[DFT (r2SCAN)] beta-MoSi₂ in #180: smallest silicon–silicon separation d_min = 2.55 Å, shortest Mo–Si distance = 2.57 Å
[r2SCAN+rVV10] Na₃Nd₂YTe₆ in #12: number of 5d electrons per neodymium atom in filled states = 1.9, number of 4d electrons per yttrium atom in filled states = 1.8, number of 5s electrons per tellurium atom in filled states = 1.7, normalized first moment of the occupied Te 5s projected density of states about the VBM = -10.14 eV, number of 5p electrons per tellurium atom in filled states = 4.8, normalized first moment of the occupied Te 5p projected density of states about the VBM = -1.71 eV
[DFT (r2SCAN)] Ge-fresnoite (Ba₂TiGe₂O₈) in #100: m_e* (DOS) = 5.4 m_e, N_c at 300 K = 3.2e+20 cm⁻³, spacing of the two lowest CBs = 0.00 eV, effective mass (holes) = 4.6 m_e, m*_DOS,h = 15 m_e, N_v at 300 K = 1.4e+21 cm⁻³
[r2SCAN+U shifted to the HSE06 gap] inverse trirutile Cr₂WO₆ in #136: direct-transition absorption onset at α = 1 × 10⁴ cm⁻¹ = 3.41 eV, theoretical absorption onset relative to the band gap = 0.57 eV, direct-transition absorption onset at α = 10 × 10⁴ cm⁻¹ = 3.54 eV, coefficient of direct absorption for 589 nm light = 0.00 per μm, ideal PCE at 0.5 μm absorber thickness (direct transitions only) = 2.1 %
[DFT (r2SCAN)] La₂Zn₂Al₃ in #12: V_zz at the La nucleus = 5.30 ×10²¹ V/m², La-site field-gradient asymmetry parameter = 0.30, size of the La NMR quadrupolar coupling C_Q = 26.4 MHz, highest NQR transition frequency for La = 5.61 MHz, V_zz at the Zn nucleus = -2.83 ×10²¹ V/m², Zn-site field-gradient asymmetry parameter = 0.91
[DFT (r2SCAN)] MgPdSn₂ in #63: bare plasma frequency ω_pl = 5.31 eV, root mean square (RMS) electron velocity on the Fermi surface = 8.31 ×10⁵ m/s, interconnect figure of merit ρλ = 15.5 ×10⁻¹⁶ Ω m², smallest intraband plasma frequency = 5.11 eV, Drude plasma energy (maximum over directions) = 5.63 eV, resistivity scaling figure of merit ρλ for the best axis = 13.4 ×10⁻¹⁶ Ω m²
[DFT (r2SCAN)] Na₂US₃ in #12: μ_0M_s = 0.17 T, spin polarization ratio at the Fermi level = 100 %
[r2SCAN + SOC] K₂PbGeCl₆ in #146: spin splitting of the valence band = 24 meV, linear-in-k valence-band spin-splitting parameter = 0.36 eV Å, energy separation of the spin-split conduction bands = 190 meV, SOC-induced spin-splitting parameter α (conduction band) = 1.1 eV Å
[r2SCAN+rVV10] RbCrP₂Se₅S₂ in #5: Neel temperature = 11 K, magnetic ordering temperature in the mean-field approximation = 20 K, T_CW = -25 K, total magnon bandwidth W_mag = 4.5 meV, maximum magnon velocity = 2.9 km/s, magnon velocity (minimum) = 1.0 km/s
[DFT (r2SCAN)] La3Pt in Cmcm: net μ_spin (SOC) = 0.05 μB per formula unit
[hybrid DFT (HSE06)] FeZr₂F₁₁ in #72: theoretical minimum direct energy gap = 5.13 eV
[DFT (r2SCAN)] CaYGaGe in #38: reflectivity at 450 nm = 45 %, reflectivity at 550 nm = 40 %, reflectivity at 633 nm = 44 %, reflectivity at 650 nm = 45 %